Calculated properties

| compound | space group | method | remark | Mg3Zn2–Mg3Cd2 mixing energy (Immm endmembers as reference) [meV atom⁻¹] |
|---|---|---|---|---|
| ordered Mg0.6Zn0.3Cd0.1 | Cm | PET-MAD-S 1.6 (machine-learned potential) | doubtful: the cell and its end members may not have kept one structure | 6.603 |